Simulation summary

At the DFT (r2SCAN) level, a Zn atom (bonded to 4 O at 1.93 to 1.98 Å) in reduced-density amorphous InGaZnO$_4$ (ρ = 5.24 g cm⁻³) (non-defective cell, melt-quench realization 8) (remark: such values missed their lab check; a learned potential made the glass) shows a ⁶⁷Zn C_Q of 22.2 MHz and a η$_Q$ of 0.34.